First-principles data

When CaSbO3 [R-3] (+3% shear strain between [11-20] and [0001]) is calculated with DFT-HSE06 (remark: doubtful: the result may have an error that comes from the set-up or the analysis), the lowest photon energy hν with α ≥ 10 μm⁻¹ is 3.175 eV.
When AsS₂ [P6₃/mmc] is calculated with HSE06+D3(BJ) (remark: doubtful: it includes the strain energy of another functional's geometry), the enthalpy of formation is 0.34 eV atom⁻¹.